compound	system	theory	result
monoclinic P21/c ZrO$_{2}$ with 6.25% cation-site Ca doping and 3.12% of O sites vacant for charge compensation	epitaxially strained to the (001) plane of the polar phase at +2% biaxial strain, in its own lowest-energy orientation, single Zr$_{30}$Ca$_{2}$O$_{62}$ SQS	r2SCAN+rVV10	monoclinic angle 98.7 degrees; volume per cation site 35.35 Å³; mean in-plane stress (positive if tensile) -0.6 GPa
monoclinic (P21/c) ZrO2 with Y on 6.25% of the cation sites and H on 3.12% of the anion sites	stress-free, one quasi-random Zr30Y2O62H2 cell	r2SCAN+rVV10	monoclinic angle 99.2 degrees; volume per cation site 35.39 Å³
monoclinic P21/c Hf$_{0.25}$Zr$_{0.75}$O$_{2}$ with 12.5% cation-site Al doping and 3.12% of O sites vacant for charge compensation	fully relaxed, single Zr$_{21}$Hf$_{7}$Al$_{4}$O$_{62}$ SQS	r2SCAN+rVV10	monoclinic angle 98.6 degrees; volume per cation site 33.68 Å³
S-doped monoclinic HfO$_{2}$ (P21/c) with S on 3.12% of anion sites	variable-cell relaxation to zero stress, Hf$_{32}$O$_{62}$S$_{2}$ supercell	r2SCAN+rVV10	monoclinic angle 98.9 degrees; volume per cation site 34.48 Å³